At the PET-MAD-S 1.6+D3(BJ) (machine-learned potential) level, MgZn<sub>6</sub>Se<sub>7</sub> (R3m) (biaxial ε<sub>∥</sub> = -0.8%, (0001) plane) shows an energy relative to the unstrained cell of 1.144 meV/atom and a mean in-plane stress, positive in tension of -1.021 GPa.